First-principles data

Task: estimate the PBEsol on HSE06 geometries result for In on Si's site next to interstitial C in diamond cubic Si [Fd-3m] (charge 0, spin 1/2, about Cs symmetry, nucleus: Si with 4 Si at 2.32 to 2.36 Å, 3.36 Å from the atom with the most spin, mean of 2 alike) (remark: sensitive to the k-mesh).
Answer: N↑ − N↓ in the atom's Voronoi cell 0.019 electrons